* monoclinic ordered Bi₂S₂.₅Te₀.₅ (C2/m): HSE03 mean electron effective mass 0.20 m_e
* tetragonal CuAl₃As₂S₂ (P-4m2): TASK (remark: doubtful) mean electron effective mass 0.38 m_e
* tetragonal CsClF (I4/mmm): r²SCAN+rVV10 mean electron effective mass 2.27 m_e
* orthorhombic K₂CuAuO₄ (Amm2): r²SCAN mean electron effective mass 1.46 m_e
* rhombohedral Sc₃InO₆ (R-3): r²SCAN+D3(BJ) mean electron effective mass 1.05 m_e
* Li2ScAlO4 (I-42m): r²SCAN (remark: doubtful: two programs disagree under PBEsol) mean electron effective mass 0.94 m_e
* Ca3AlAsO3 (P63/mmc): PBEsol mean electron effective mass 0.16 m_e
* rhombohedral ordered Ga₀.₅Al₀.₅BN₂ (R3m): r²SCAN-L mean electron effective mass 0.43 m_e
* Cs2Li2HfSe4 (C222): r²SCAN mean electron effective mass 0.97 m_e
* TeAsCl (P3m1): LDA mean electron effective mass 0.17 m_e
* NaAlPoTe (Ima2): LDA mean electron effective mass 0.28 m_e
* orthorhombic Cs₂KNaOAt₂ (Immm): AM05 mean electron effective mass 0.29 m_e
* Ba4Hf3PbO12 (P4/mmm): AK13 mean electron effective mass 0.53 m_e
* orthorhombic InPO₄ (C222₁): PBEsol mean electron effective mass 0.55 m_e
* trigonal SrSnSeO₆ (P312): vdW-DF2 mean electron effective mass 0.46 m_e
* rhombohedral Rb₂MgC₂O₆ (R-3m): vdW-DF3-opt2 mean electron effective mass 1.25 m_e
* lithium niobate-type MgTiO₃: HLE17 (remark: doubtful) mean electron effective mass 2.15 m_e
* hexagonal ZrSiC₂ (P6₃mc): PBEsol mean electron effective mass 0.21 m_e
* tetragonal LiBeP (P4/nmm), uniaxial strain ε = +0.75% along [001]: LDA (VWN) mean electron effective mass 0.32 m_e
* monoclinic Li₂BiSbTe₄ (P2/m): LDA mean electron effective mass 0.14 m_e
* monoclinic KGaBr₃ (C2/m): r²SCAN mean electron effective mass 0.79 m_e
* orthorhombic Ge₃N₂O₃ (Cmcm): r²SCAN mean electron effective mass 0.23 m_e
* GaBi3Se3Te3 (Pm): MS-B86bl (remark: doubtful: the gap is so narrow that the bands may be inverted) mean electron effective mass 0.36 m_e
* monoclinic Ge₆STe₅ (C2/m): HSE06 (remark: doubtful) mean electron effective mass 0.04 m_e